First-principles data

Q: What does DFT (PBEsol) give for GaInLi2Se2Te2 (space group C2)?
A: The E_f is -0.71 eV atom⁻¹.